Calculated properties

BLYP run on InAlN2 (I-42d), (110) surface, 4.9 Å film finished: ionization potential = 4.78 eV
PBEsol run on triclinic InGa4As2P3 (P1) finished: formation energy = -0.33 eV per atom
PBE run on cubic NiZnSb (F-43m), substitutional Fe on the Ni site, 1 out of 8 finished: density of states within about 0.4 eV of the Fermi level = 0.442 states/eV per atom, spin polarisation near the Fermi level = -14.17 %, net spin moment of the cell = 1.944 μB, largest spin moment on one atom = 1.837 μB
PBE run on trigonal NiCuAl3 (P3m1), substitutional Ge on the Al site (next to 6 Al, 2 Cu and 3 Ni), 1 out of 18 (remark: doubtful) finished: density of states within about 0.4 eV of the Fermi level = 0.224 states/eV per atom